{"compound": "amorphous In-Ga-O with In:Ga = 3:1", "system": "Ga atom (bonded to 4 O; 3.53 Å from the defect) at interstitial H (charge +1; as a hydroxyl; nearest metals Ga at 2.2 Å, In at 2.6 Å, In at 2.6 Å, In at 2.7 Å and In at 2.7 Å)", "method": "r2SCAN meta-GGA", "remark": "not checked against measurements; a learned potential made the glass; without the cell's charged background, about 0.2 eV higher per unit of positive charge; with the core hole its sign may differ", "Ga 1s XPS binding energy shift (initial-state approximation) referenced to the mean of all Ga sites in the defect-free film [eV]": 0.20, "Ga 1s binding energy shift in the initial-state approximation, relative to the same atom without the defect [eV]": 0.08}
{"compound": "amorphous Ga-Zn-O with Ga:Zn = 2:1", "system": "Ga atom (with a share of the trapped electrons; neighbours O at 1.85, 1.92 and 1.97 Å; nearest metal Ga at 2.37 Å; 1.68 Å from the defect) at an O vacancy (charge 0; the missing O was bonded to 3 Ga; nearest metals Ga at 1.6 Å, Ga at 1.7 Å, Zn at 3.4 Å, Zn at 3.4 Å and Ga at 3.5 Å)", "method": "r2SCAN meta-GGA", "remark": "not checked against measurements; a learned potential made the glass; includes a lasting rearrangement of the glass; with the core hole its sign may differ", "Ga 1s XPS binding energy shift (initial-state approximation) referenced to the mean of all Ga sites in the defect-free film [eV]": 0.18, "Ga 1s binding energy shift in the initial-state approximation, relative to the same atom without the defect [eV]": -0.16}
{"compound": "amorphous In-Ga-O with In:Ga = 1:2", "system": "Ga atom (with a share of the trapped electrons; neighbours O at 1.90, 1.90 and 1.91 Å; nearest metal Ga at 2.39 Å; 2.25 Å from the defect) at an O vacancy holding one H (charge -1; as H on metal; the missing O was bonded to 3 Ga; nearest metals Ga at 1.9 Å, Ga at 2.2 Å, Ga at 2.5 Å, Ga at 2.5 Å and Ga at 2.9 Å)", "method": "r2SCAN meta-GGA", "remark": "not checked against measurements; a learned potential made the glass; metals trap two of the electrons, and in HSE06 such forms are almost never as stable as charge +1; includes a lasting rearrangement of the glass; without the cell's charged background, about 0.2 eV higher per unit of positive charge; with the core hole its sign may differ", "Ga 1s XPS binding energy shift (initial-state approximation) referenced to the mean of all Ga sites in the defect-free film [eV]": -0.25, "Ga 1s binding energy shift in the initial-state approximation, relative to the same atom without the defect [eV]": -0.68}
{"compound": "amorphous In-Ga-Zn-O (In:Ga:Zn = 1:4:1)", "system": "Ga atom (with a share of the trapped electrons; neighbours O at 1.89, 1.90 and 1.93 Å; nearest metal In at 2.76 Å; 2.39 Å from the defect) at interstitial H (charge -1; as a hydroxyl; nearest metals Ga at 2.4 Å, Zn at 2.4 Å, Ga at 2.5 Å, Ga at 2.5 Å and In at 2.8 Å)", "method": "r2SCAN meta-GGA", "remark": "not checked against measurements; a learned potential made the glass; metals trap two of the electrons, and in HSE06 such forms are almost never as stable as charge +1; without the cell's charged background, about 0.2 eV higher per unit of positive charge; with the core hole its sign may differ", "Ga 1s XPS binding energy shift (initial-state approximation) referenced to the mean of all Ga sites in the defect-free film [eV]": 0.17, "Ga 1s binding energy shift in the initial-state approximation, relative to the same atom without the defect [eV]": 0.31}
{"compound": "amorphous In-Ga-Zn-O (In:Ga:Zn = 1:3:2)", "system": "Ga atom (bonded to 4 O; 2.67 Å from the defect) at interstitial H (charge -1; as a hydroxyl; nearest metals Ga at 2.4 Å, Ga at 2.7 Å, Ga at 2.7 Å, Zn at 2.7 Å and Zn at 2.7 Å)", "method": "r2SCAN meta-GGA", "remark": "not checked against measurements; a learned potential made the glass; metals trap two of the electrons, and in HSE06 such forms are almost never as stable as charge +1; includes a lasting rearrangement of the glass; without the cell's charged background, about 0.2 eV higher per unit of positive charge; with the core hole its sign may differ", "Ga 1s XPS binding energy shift (initial-state approximation) referenced to the mean of all Ga sites in the defect-free film [eV]": 0.26, "Ga 1s binding energy shift in the initial-state approximation, relative to the same atom without the defect [eV]": 0.07}
{"compound": "amorphous In-Ga-Zn-O (In:Ga:Zn = 1:2:1)", "system": "Ga atom (bonded to 4 O; 3.56 Å from the defect) at interstitial H (charge -1; as H on metal; nearest metals Ga at 1.7 Å, In at 2.1 Å, Zn at 3.5 Å, Ga at 3.6 Å and Ga at 3.8 Å)", "method": "r2SCAN meta-GGA", "remark": "not checked against measurements; a learned potential made the glass; usually not the lowest form at this charge; includes a lasting rearrangement of the glass; without the cell's charged background, about 0.2 eV higher per unit of positive charge; with the core hole its sign may differ", "Ga 1s XPS binding energy shift (initial-state approximation) referenced to the mean of all Ga sites in the defect-free film [eV]": -0.05, "Ga 1s binding energy shift in the initial-state approximation, relative to the same atom without the defect [eV]": -0.27}
{"compound": "a-InGaZnO4 at a low density of 4.75 g/cm³", "system": "Ga atom (bonded to 4 O; 2.46 Å from the defect) at two interstitial H from a split H2 (charge 0; as one H on metal and a hydroxyl; the metals nearest to either H are Zn at 1.6 Å, Ga at 2.5 Å, Zn at 2.5 Å, Ga at 3.2 Å and In at 3.7 Å)", "method": "r2SCAN meta-GGA", "remark": "not checked against measurements; a learned potential made the glass; with the core hole its sign may differ", "Ga 1s XPS binding energy shift (initial-state approximation) referenced to the mean of all Ga sites in the defect-free film [eV]": 0.15, "Ga 1s binding energy shift in the initial-state approximation, relative to the same atom without the defect [eV]": 0.19}
{"compound": "amorphous In-Ga-Zn-O (In:Ga:Zn = 2:3:1)", "system": "Ga atom (bonded to 4 O; 3.82 Å from the defect) at interstitial H (charge -1; as H on metal; nearest metals Zn at 1.6 Å, Zn at 1.8 Å, In at 2.6 Å, Ga at 3.1 Å and Ga at 3.4 Å)", "method": "r2SCAN meta-GGA", "remark": "not checked against measurements; a learned potential made the glass; usually not the lowest form at this charge; includes a lasting rearrangement of the glass; without the cell's charged background, about 0.2 eV higher per unit of positive charge; with the core hole its sign may differ", "Ga 1s XPS binding energy shift (initial-state approximation) referenced to the mean of all Ga sites in the defect-free film [eV]": -0.46, "Ga 1s binding energy shift in the initial-state approximation, relative to the same atom without the defect [eV]": -0.02}